- Ru(0001), with a quarter layer of O in hcp hollows (2×2), surface Ru atom (bonded to H and 9 Ru; 1.2 Å below the adsorbate-free surface's top heavy atom) beside intact adsorbed HexSH, coverage 0.99 per nm²: r2SCAN on r2SCAN+rVV10 geometries ground-state partial charge on Ru from Bader analysis 0.01 e, q_Bader(Ru) with the core hole (hole charge included) -0.26 e
- gas-phase dissociative electron attachment e⁻ + SnH(OMe)3 → SnH(OMe)2⁻ + OCH3: r2SCAN-D4//ωB97X-D3(BJ) (remark: not checked against measurements) 0 K thermochemical threshold energy 0.51 eV
- the transition state of the gas-phase oxidative addition Ru(C6H6) + CH3OH → RuH(C6H6)(CH3O), singlet path: ωB97X-D3(BJ) imaginary frequency magnitude 1177 cm^-1, bond length d_Ru–C of the additional bond between the two reacting species 2.30 Å, Mayer bond index of the additional Ru–C bond joining the two reactants 0.27, bond length d_Ru–H of the additional bond between the two reacting species 1.86 Å, Mayer bond index of the additional Ru–H bond joining the two reactants 0.26, q_Hirshfeld (first reactant fragment) 0.09 e
- low-density non-crystalline InGaZnO4 (mass density 5.24 g/cm³), Ga atom (bonded to 4 O; 2.70 Å from the defect) at interstitial H (charge +1; as a hydroxyl; nearest metals Ga at 2.4 Å, Zn at 2.5 Å, Ga at 2.7 Å, Ga at 3.4 Å and Zn at 3.5 Å): r²SCAN (remark: such values missed their lab check; a learned potential made the glass) nuclear quadrupole coupling constant C_Q of ⁷¹Ga -26.7 MHz, electric-field-gradient (EFG) asymmetry η 0.72
- bare Si(100) p(2×2) surface with tilted dimers, N atom (bonded to 2 C and Si) of intact adsorbed SiH3(NiPr2), adsorbate coverage of 0.85 per nm²: HSE06 ΔSCF on r2SCAN+rVV10 geometries (remark: not checked against measurements; at best metastable, as a reacted form is lower) N 1s photoelectron binding-energy shift ΔEb, taking N bonded to 2 C and Si in gaseous SiH3(NiPr2) as zero 0.09 eV
- beta-trisilicon tetranitride, H_i–Si_N, most favourable atomic arrangement for each defect charge: HSE06 (remark: the pair may not be bound; not checked against measurements) relaxation volume (charge state +2, electron reservoir at the VBM) 18.1 Å3, relaxation volume in charge state +2 with the Fermi level at the conduction band minimum 22.5 Å3, dΔE_f/dε for (001) in-plane biaxial strain (positive in tension), q = +2, εF = 0 at the VBM -744 meV/%, strain derivative of the defect formation energy under uniaxial tension along [100], charge state +2, Fermi level at the VBM -214 meV/%
- neutral S atom interacting with a neutral Te atom in vacuum, energies in the center-of-mass system, collision at zero impact parameter, lowest state found: scalar-relativistic ωB97M-V (remark: not checked against measurements; the basis may hold a barely bound electron too tightly) r_min at 3000 eV 0.3898 Å
- clean CoSi2(111) with the surface stacking sequence Si/Co/Si, C atom (in C2H5Zn; bonded to 3 H and C) of reacted ZnEt2 (split into C2H5Zn (on Co and Si) and C2H5 (on Si)), adsorbate coverage of 0.91 per nm²: r2SCAN+rVV10 (remark: other products may be lower) smallest bonded C–H distance 1.09 Å, longest C–H bond 1.10 Å, d_C-C 1.52 Å, height relative to the topmost heavy atom of the surface before adsorption 3.6 Å
- OH-terminated amorphous SiO2 (4.1 OH nm⁻²), reaction O-H* + Hf(MeCp)2Me(OMe) → O-Hf(MeCp)2Me* + MeOH (Hf(MeCp)2Me(OMe) = methoxo(methyl)bis(methylcyclopentadienyl)hafnium) at a full inhibitor layer of trimethoxy(propyl)silane (bound by Si(nPr)(OMe)3 + H* → SiC5H13O2* + CH4O; 2.8 per nm²), less one molecule per cell,, A = 1.45 nm², P = 10 Pa: transition-state theory on ωB97M-V//r2SCAN+rVV10 (remark: not checked against measurements; one patch of a glass that a learned potential made; the slab has a lower form; with estimated vibrations) Arrhenius Ea of the reaction from the adsorbed state at 250 °C 0.74 eV, log10 of the first-order rate constant for reaction of the adsorbed species, in s⁻¹, at 250 °C 3.0, log10 of the reactive sticking probability at 250 °C -7.0
- Si dangling bond (backed by two N and one O) with added Br near the interface of SiO2 on Si3N4, in the amorphous Si3N4, 0.7 Å away from interface 2: HSE06 (remark: one site in one model; the site was built around H, so may be tight; a lower structure may be missing; not checked against measurements) energy released on binding a free Br atom, with the defect in charge state 0 both before and after 3.16 eV, energy required to remove the Br atom to a free atom, with the Fermi level at midgap of amorphous Si3N4 3.16 eV, energy required to remove the Br atom to a free atom, with the Fermi level at the CBM of amorphous Si3N4 1.09 eV
- O3≡Si• dangling bond near the SiO2/Si(001) interface, 3.1 Å into the amorphous SiO2 from interface 1, total charge 0, reaction: Si• + H2 → Si-H + H: HISS + transition-state theory with a kT/h prefactor (remark: one path at one site in one model; the same calculation in HSE06 missed its lab check) log₁₀ of the forward reaction rate (s⁻¹) including zero-point energy at 125 °C 8.1, log₁₀ of the forward reaction rate (s⁻¹) including zero-point energy at 400 °C 10.3
- L21 Ni2ZnGe, at the r2SCAN equilibrium geometry: r2SCAN + SOC + Boltzmann transport with a constant mean free path (remark: not checked against measurements) three-axis average of the transverse orbital MR at a field-mean free path product of 100 T nm 0.45 %, three-axis average of the transverse orbital MR at a field-mean free path product of 1000 T nm 15 %, three-axis-averaged longitudinal orbital magnetoresistance at Bλ = 100 T·nm 0.12 %, three-axis-averaged longitudinal orbital magnetoresistance at Bλ = 1000 T·nm 5.5 %
- gas-phase abstraction Ir(EtCp)(cod) + OH → Ir(cyclo[C(CHCH3)CHCHCHCH])(cod) + H2O, cod: 1,5-cyclooctadiene: r2SCAN-D4//ωB97X-D3(BJ) (remark: the same calculation in ωB97M-V missed its lab check on transition metals' reaction enthalpies) molar reaction enthalpy ΔrH at T = 298 K -130.8 kJ/mol
- a-Ga-Zn-O (cation ratio Ga:Zn = 1:2), Zn atom (bonded to 5 O; 3.85 Å from the defect) at an O vacancy holding two H (charge +2; as one H on metal and a hydroxyl; the missing O was bonded to 1 Ga and 3 Zn; nearest metals Ga at 1.9 Å, Zn at 1.9 Å, Zn at 2.1 Å, Zn at 2.8 Å and Zn at 3.3 Å): HSE06 on r2SCAN geometries (remark: such values missed their lab check; a learned potential made the glass) zinc-67 quadrupolar coupling C_Q -24.6 MHz
- gas-phase dissociative ionization e⁻ + GeCl2(OtBu) → GeCl2⁺ + OtBu + 2 e⁻: ωB97M-V//ωB97X-D3(BJ) (remark: not checked against measurements) 0 K thermochemical threshold energy 11.83 eV
- AuAl2 (gold dialuminide) (#225), O_i defect, p(H2O) = p(H2) = 1 bar, assuming no compound formation: r²SCAN (remark: not checked against measurements) base-10 logarithm of the solid solubility of oxygen at 100 °C in atoms per matrix atom -7.1, base-10 logarithm of the solid solubility of oxygen at 400 °C in atoms per matrix atom -4.3, base-10 logarithm of the solid solubility of oxygen at 800 °C in atoms per matrix atom -2.9
- 2H-moly disulfide (#194), Ge_Mo defect: G0W0@r2SCAN + r2SCAN+rVV10 relaxation energies (remark: not converged with the cell's size; not checked against measurements) charge-state transition level (−/2−) referenced to the VBM 0.86 eV
- hydroxylated monoclinic HfO2(-111) surface (2.3 terminal OH/nm², 2.3 bridging OH/nm²), C atom (in C2H7HfNO; bonded to 3 H and N; one of 2 alike) of the adsorbed product of the step (O)2Hf(NMe2)2* + H2O → (O)2Hf(NMe2)(OH)* + HNMe2 (earlier: Hf(NMe2)4 binds at O-H and loses NMe2 as HNMe2, then the grafted group loses NMe2 as HNMe2 to another O-H), adsorbate coverage of 0.76 per nm²: PBEsol ΔSCF on r2SCAN+rVV10 geometries (remark: not checked against measurements; the product may have lower forms) C 1s BE shift from C attached to 3 H and one N in TDMAHf vapor -0.50 eV
- surface reaction SiH3OCH(CH2N(CH3)2)(CH3)(ads) → SiH2OCH(CH2N(CH3)2)(CH3)(ads) + H(ads) on NiSi(111) (Ni/Si termination): rev-vdW-DF2 (remark: the saddle has no imaginary mode on a rigid slab; it probably has a faster way to split; DFT didn't follow the whole path) transition-state Si–H bond length for the bond being broken 1.73 Å, total net Bader charge of the adsorbed species in the TS geometry 0.02 e, zero-point energy contribution to the forward activation barrier -0.09 eV
- hydroxylated wurtzite ZnO(0001) surface with 5.6 OH per nm² in bridge sites, O atom (in HOZn; bonded to H and Zn, and to Zn of the surface; accepting an H bond from O) of the adsorbed product of the step O-ZnEt* + H2O → O-Zn(OH)* + C2H6 (earlier: ZnEt2 binds at O-H and loses Et as C2H6), adsorbate coverage of 0.92 per nm²: r2SCAN on r2SCAN+rVV10 geometries (remark: the slab has an unscreened polarization field; the product may have lower forms) ground-state partial charge on O from Bader analysis -1.27 e, q_Bader(O) with the core hole (hole charge included) -0.81 e, core-hole-induced increase in the adsorbate's Bader electron count (overestimates CT) 0.33
- gas-phase reaction SbMe2(OSiMe3) → SbMe2 + OSiMe3: CCSD(T)//PBE0-D3(BJ) (remark: not checked against measurements) bond dissociation energy at 298 K (as an enthalpy) 369.5 kJ/mol
- interstitial H in a non-crystalline In-Ga-Zn mixed oxide (In:Ga:Zn = 1:3:6 by moles of metal), q = -1, H–Zn = 1.57 and 1.85 Å, nearest O at 2.46 Å from H: r²SCAN (remark: a learned potential made the glass; this method's wavenumbers just missed their lab check) highest-frequency H vibrational mode (harmonic) 1752 cm^-1, q_Bader(H) -0.42 e
- hydroxylated rutile SnO2(110), with 4.7 terminal OH and 4.7 bridging OH per nm², after adsorbing 4.7 HCl per nm², 1.29 nm² supercell: r2SCAN+rVV10 (remark: from a provisional projection; sensitive to the slab's thickness) average ICOHP of the H-O bonds for added H coordinated to 1 O -8.87 eV, ⟨ICOBI⟩(H–O), added H, CN_O = 1 0.75
- MoFCl⁺ → Cl⁺ + MoF in the gas phase: ωB97M-V//ωB97X-D3(BJ) (remark: not checked against measurements) dissociation energy D_0 8.33 eV